With PET-MAD-S 1.6 (machine-learned potential), we obtain for Sr<sub>4</sub>S<sub>3</sub> (#166) a c<sub>44</sub> of 19.29 GPa, a Hill-averaged Poisson ratio of 0.246, a v<sub>L</sub> (polycrystal) of 4.464 km/s, a shear sound speed (polycrystalline) of 2.592 km/s and a Debye temperature from elastic constants of 270.2 K. Calculations on Al<sub>2</sub>Ga<sub>3</sub>N<sub>3</sub>As<sub>2</sub> (#5) with PBEsol yield an electron band mass of 0.12 mₑ.